hexagonal Al₃MnY₃Ge₂ [No. 189] by MS2 -> formation energy -0.7 eV/atom
orthorhombic AlZn₂CaSi [No. 44] by optPBE-vdW (remark: doubtful: it includes the strain energy of another functional's geometry) -> formation energy -0.3 eV/atom